{"formula": "glassy In0.43Ga0.39Sn0.18O1.59", "xc": "DFT (r2SCAN)", "remark": "a learned potential made the glass", "static dielectric constant": 14.096}
{"formula": "amorphous Si42Mg34Sc24 oxide", "xc": "hybrid DFT (HSE06)", "remark": "a learned potential made the glass", "computed gap with tail states [eV]": 5.462}